Computed values

Crystal & Symmetry & System & Theory & Result \\
\hline
TiMnB4 & P6/mmm & - & phonons alone in PBEsol, with the spins held in order, at 300 K & phonon contribution to the electrical resistivity at 300 K 25.29 μΩ-cm; electronic mean free path ℓ (300 K, phonon scattering only) 11.5 nm \\
PdZnO$_{3}$ & R$\bar{3}$, No. 148 & - & G0W0@r2SCAN, with spin-orbit coupling where it matters, at 300 K & DOS mass of electrons m$_{de}$ from G0W0 quasiparticle bands 5.00 m_0 \\
Mg3NbNi8Ga3Ge & Pm-3m & - & r2SCAN & average volume per atom 12.7 A^3/atom \\
AgBa$_{2}$P & Fm$\bar{3}$m, No. 225 & temperature: 600, bands: hse06, carriers: holes, doping: 19 & strained cells' levels (r2SCAN, without spin-orbit coupling) & hole deformation potential Ξ$_{h}$ 1.0 eV \\